{"compound": "Ni_Mo in Mo(100) (site depth 4.6 Å)", "method": "rev-vdW-DF2", "remark": "run without spin, though it may be magnetic", "height of Ni above the clean surface's top atoms [Å]": -4.64, "displacement of Ni from the lattice site [Å]": 0.05, "distance from Ni to the nearest Mo [Å]": 2.71, "Bader charge of Ni [e]": -0.43, "largest displacement of a host atom [Å]": 0.09}